At the PBE0-D4//rev-vdW-DF2 level, the sublimation 1/2 Zn2(C9H20N3)2(hmds)2(s) → ZnC15H38N4Si2(g) (C9H20N3 has SMILES CCN(CC)C(=[N-])N(CC)CC) (molecular crystal, space group P-1, 2 formula units per primitive cell) (remark: the same calculation in rev-vdW-DF2 missed its lab check on differences between like compounds) shows an E_sub (no ZPE or thermal corrections) of 179.5 kJ mol⁻¹ and a ΔH_subl at 298 K (est., static energy less 2RT) of 174.6 kJ mol⁻¹. According to PBE0-D4//rev-vdW-DF2, solid Lu(bipy)(C6H9O2)3 (C6H9O2 has SMILES CCC(=O)C=C(C)[O-]) (molecular crystal, space group P21/c, 4 formula units per primitive cell, hypothetical packing copied from the Er analogue) (remark: the same calculation in rev-vdW-DF2 missed its lab check on differences between like compounds) has an E_sub (no ZPE or thermal corrections) of 189.3 kJ mol⁻¹, a ΔH_subl at 298 K (est., static energy less 2RT) of 184.4 kJ mol⁻¹ and a D4 vdW part of the vibrationless sublimation energy of 193.1 kJ mol⁻¹. At the r2SCAN+rVV10//rev-vdW-DF2 level, solid Lu(C13H28N3)3 (C13H28N3 has SMILES CC(C)N=C([N-]C(C)C)N(C(C)C)C(C)C) (molecular solid in P21/c, primitive cell of 4 formula units, assumed to pack like the corresponding cerium compound) (remark: the same calculation in rev-vdW-DF2 missed its lab check on differences between like compounds) shows an E_sub (no ZPE or thermal corrections) of 186.8 kJ mol⁻¹ and a ΔH_subl at 298 K (est., static energy less 2RT) of 181.8 kJ mol⁻¹. At the r2SCAN+rVV10//rev-vdW-DF2 level, solid Hf(C11H23N2)(C5Me5)(Me)2 (C11H23N2 has SMILES CCN=C([N-]C(C)(C)C)C(C)(C)C) (hypothetical molecular crystal isostructural with the Zr analogue, space group P21/c, 4 f.u. per primitive cell, ordered approximation to a disordered crystal) (remark: the same calculation in rev-vdW-DF2 missed its lab check on differences between like compounds) shows an E_sub (no ZPE or thermal corrections) of 139.9 kJ mol⁻¹ and a ΔH_subl at 298 K (est., static energy less 2RT) of 134.9 kJ mol⁻¹. At the r2SCAN+rVV10//rev-vdW-DF2 level, solid Zr(C15H27N2)(C7H7) (C15H27N2 has SMILES CC(C)(C)c1nc(C(C)(C)C)c(C(C)(C)C)[n-]1, C7H7 has SMILES C1=CC=C[CH-]C=C1) (molecular crystal, space group P21/c, 4 formula units per primitive cell) (remark: the same calculation in rev-vdW-DF2 missed its lab check on differences between like compounds) shows an E_sub (no ZPE or thermal corrections) of 130.9 kJ mol⁻¹ and a ΔH_subl at 298 K (est., static energy less 2RT) of 125.9 kJ mol⁻¹. At the r2SCAN+rVV10//rev-vdW-DF2 level, solid Fe3(CO)9Te2 (molecular crystal, space group P-1, 2 formula units per primitive cell) (remark: the same calculation in rev-vdW-DF2 missed its lab check on differences between like compounds) shows an E_sub (no ZPE or thermal corrections) of 127.6 kJ mol⁻¹ and an enthalpy change on sublimation at 298 K of 123.3 kJ mol⁻¹. According to r2SCAN+rVV10//rev-vdW-DF2, solid Cr(thd)2(bipy) (molecular crystal, space group Pbcn, 4 formula units per primitive cell) (remark: the same calculation in rev-vdW-DF2 missed its lab check on differences between like compounds) has an E_sub (no ZPE or thermal corrections) of 176.7 kJ mol⁻¹ and a ΔH_subl at 298 K (est., static energy less 2RT) of 171.7 kJ mol⁻¹. According to r2SCAN-D4//rev-vdW-DF2, solid Y(C14H26NO2)3 (C14H26NO2 has SMILES COCCN=C(C=C([O-])C(C)(C)C)C(C)(C)C) (molecular solid in P21/c, primitive cell of 4 formula units, assumed to pack like the corresponding erbium compound) (remark: the same calculation in rev-vdW-DF2 missed its lab check on differences between like compounds) has an E_sub (no ZPE or thermal corrections) of 160.0 kJ mol⁻¹, a ΔH_subl at 298 K (est., static energy less 2RT) of 155.1 kJ mol⁻¹ and a D4 vdW part of the vibrationless sublimation energy of 125.1 kJ mol⁻¹. At the rev-vdW-DF2 level, solid Ru(C3H9O3P)4H2 (C3H9O3P has SMILES COP(OC)OC) (molecular crystal, space group P-1, 6 formula units per primitive cell) (remark: this method missed its lab check on differences between like compounds; this functional's sublimation energies depend on the pseudopotentials) shows an E_sub (no ZPE or thermal corrections) of 157.1 kJ mol⁻¹, a ΔH_subl at 298 K (est., static energy less 2RT) of 152.2 kJ mol⁻¹, a cohesive energy of the crystal relative to unrelaxed molecules of 170.3 kJ mol⁻¹ and an intramolecular energy change on going from the crystal conformation to the relaxed gas-phase conformation of -13.1 kJ mol⁻¹. At the rev-vdW-DF2 level, solid Fe(C10H14O2)(CO)3 (C10H14O2 has SMILES CC(=O)OC1=CCC(C)(C)C=C1) (molecular crystal, SG P21/c, 4 f.u./primitive cell) (remark: this method missed its lab check on differences between like compounds; this functional's sublimation energies depend on the pseudopotentials) shows an E_sub (no ZPE or thermal corrections) of 106.2 kJ mol⁻¹, a ΔH_subl at 298 K (est., static energy less 2RT) of 101.2 kJ mol⁻¹, a cohesive energy of the crystal relative to unrelaxed molecules of 108.4 kJ mol⁻¹ and an intramolecular energy change on going from the crystal conformation to the relaxed gas-phase conformation of -2.2 kJ mol⁻¹. At the PBE0-D4//rev-vdW-DF2 level, solid Ti(C13H19)2 (C13H19 has SMILES C=C(C)[CH-]C1=CCC2CC1C2(C)C) (crystal of discrete molecules, P212121, 8 f.u. per primitive cell) (remark: the same calculation in rev-vdW-DF2 missed its lab check on differences between like compounds) shows an E_sub (no ZPE or thermal corrections) of 110.2 kJ mol⁻¹, a ΔH_subl at 298 K (est., static energy less 2RT) of 105.3 kJ mol⁻¹ and a D4 vdW part of the vibrationless sublimation energy of 136.9 kJ mol⁻¹. According to PBE0-D4//rev-vdW-DF2, solid Re(C12H21N2)O3 (C12H21N2 has SMILES Cc1c(C(C)(C)C)n[n-]c1C(C)(C)C) (molecular crystal, SG P21/c, 4 f.u./primitive cell) (remark: the same calculation in rev-vdW-DF2 missed its lab check on differences between like compounds) has an E_sub (no ZPE or thermal corrections) of 119.1 kJ mol⁻¹, a ΔH_subl at 298 K (est., static energy less 2RT) of 114.1 kJ mol⁻¹ and a D4 vdW part of the vibrationless sublimation energy of 114.0 kJ mol⁻¹. According to r2SCAN+rVV10//rev-vdW-DF2, the sublimation Al2(C9H14N2)2(Me)2(s) → Al2(C9H14N2)2(Me)2(g) (C9H14N2 has SMILES CC(C)(C)[N-]Cc1ccc[n-]1) (molecular crystal, space group C2/c, 4 formula units per primitive cell) (remark: the same calculation in rev-vdW-DF2 missed its lab check on differences between like compounds) has an E_sub (no ZPE or thermal corrections) of 163.6 kJ mol⁻¹ and a ΔH_subl at 298 K (est., static energy less 2RT) of 158.6 kJ mol⁻¹. At the PBE0-D4//rev-vdW-DF2 level, solid Cr(C8H13O3)3 (C8H13O3 has SMILES CC([O-])=CC(=O)OC(C)(C)C) (molecular solid in P21/c, primitive cell of 4 formula units, assumed to pack like the corresponding iron compound) (remark: the same calculation in rev-vdW-DF2 missed its lab check on differences between like compounds) shows an E_sub (no ZPE or thermal corrections) of 136.4 kJ mol⁻¹, a ΔH_subl at 298 K (est., static energy less 2RT) of 131.4 kJ mol⁻¹ and a D4 vdW part of the vibrationless sublimation energy of 171.1 kJ mol⁻¹. According to PBE0-D4//rev-vdW-DF2, solid C12H28GeN2S2Se (SMILES CN(C)CC(C)(C)[S][Ge]1([Se-])[S]C(C)(C)C[N+]1(C)C) (molecular crystal, SG P21/c, 4 f.u./primitive cell) (remark: the same calculation in rev-vdW-DF2 missed its lab check on differences between like compounds) has an E_sub (no ZPE or thermal corrections) of 123.7 kJ mol⁻¹, a ΔH_subl at 298 K (est., static energy less 2RT) of 118.7 kJ mol⁻¹ and a D4 vdW part of the vibrationless sublimation energy of 120.7 kJ mol⁻¹. According to r2SCAN-D4//rev-vdW-DF2, solid Os(C11H18)(cod) (C11H18 has SMILES C=C(CC(C)=C([CH2-])C)[C-](C)C) (molecular crystal, space group P21/c, 4 formula units per primitive cell, hypothetical packing copied from the Ru analogue) (remark: the same calculation in rev-vdW-DF2 missed its lab check on differences between like compounds) has an E_sub (no ZPE or thermal corrections) of 112.4 kJ mol⁻¹, a ΔH_subl at 298 K (est., static energy less 2RT) of 107.5 kJ mol⁻¹ and a D4 vdW part of the vibrationless sublimation energy of 77.5 kJ mol⁻¹.